Compound, Method, γ_int [J/m^2]
Au5Sn in contact with 3C-SiC(110), r²SCAN, 1.79
"Ta5Si3 in contact with Si(100), with segregated Al", r²SCAN, 1.55
Ta3Au in contact with c-BN(001), r²SCAN, 3.23
LaRu2 in contact with SiGe(110), r²SCAN, -1.40
Sb in contact with ZnS(110), r²SCAN, 0.65
IrO2 in contact with ZnO(10-10), r²SCAN, 1.07
ScGe in contact with InAlAs2(001), r²SCAN, 0.05
Y3Ge5 in contact with InAs(100), r²SCAN, -0.06
Pd in contact with InAlAs2(001), r²SCAN, -1.34
HfIr3 in contact with CdS(0001), r²SCAN, 1.19
Pt2Si on GaN(10-10), r²SCAN, 1.20
ScGa2 in contact with c-BN(001), r²SCAN, 3.27